* Y₂ScIn₃Se₆(010) (space group C2/m), t_film = 12.0 Å: DFT-HSE06 calculated smallest direct gap 1.701 eV
* cubic elpasolite Cs₂KInCl₆(110), t_film = 15.4 Å: HSEsol+SOC electron affinity 2.76 eV
* LiUN₂(001) (space group I4₁/amd), t_film = 16.5 Å: DFT-r2SCAN largest spin moment on one atom 1.095 μB
* Cu2CdSiS4 (space group Pmn21): r2SCAN+D4 calculated widest gap near the Fermi level 1.491 eV, calculated gap between filled and empty levels 1.491 eV [observed: band gap = 2.45 eV (orthorhombic)]
* CuI₂Br(001) (space group P2₁/m), t_film = 10.3 Å: DFT-HSE06 calculated smallest direct gap 0.797 eV
* D03 trimanganese silicide, Zn at the Mn position (next to 8 Mn), site fraction 1/24: DFT-PBEsol density of states within about 0.4 eV of the Fermi level 1.053 states/eV per atom, spin polarisation near the Fermi level 19.82 %, net spin moment of the cell 19.82 μB, largest spin moment on one atom 2.020 μB
* Hf₂Ni₂Zn₃ (space group C2/m): DFT-r2SCAN shortest distance between two atoms 2.447 Å
* TeO3 (space group R-3c), Mn substituting for Te, 25% Mn: DFT-PBEsol calculated gap between filled and empty levels 0.000 eV
* D022 vanadium trialuminide (space group I4/mmm), Pb at the Al position (site 1 of 2), site fraction 1/27: BEEF-vdW density of states within about 0.4 eV of the Fermi level 0.348 states/eV per atom
* Nb₃AlC₂N₂ (space group P3m1): DFT-r2SCAN density of states within about 0.4 eV of the Fermi level 0.467 states/eV per atom
* Sc4Ni2GaGe4 (space group C2/m), (110) surface, 3.8 Å film: DFT-PBEsol mean distance to the nearest neighbour 2.463 Å, distance between the film's outermost nuclei 2.310 Å, shortest distance between two atoms 2.302 Å
* LaPtGe2 (space group Cmcm), (001) surface, 11.0 Å film: DFT-r2SCAN mean distance to the nearest neighbour 2.670 Å, distance between the film's outermost nuclei 9.212 Å, shortest distance between two atoms 2.456 Å
* germanium(II) sulfide, neutral S vacancy defect in a sheet, 32-atom simulation cell: DFT-r2SCAN height between the outermost atoms 1.371 Å, mean outward shift of the defect site's first shell of neighbours -0.306 Å, largest shift of a host atom 0.315 Å
* Nb₃S (space group C2), Se at the S position, site fraction 1/8: N12 density of states within about 0.4 eV of the Fermi level 0.672 states/eV per atom
* GaAl5 (space group P-6m2): r2SCAN+D3(BJ) density of states within about 0.4 eV of the Fermi level 0.344 states/eV per atom
* aluminium monoselenide (space group Cmcm): HSE06+D3 calculated band gap 1.99 eV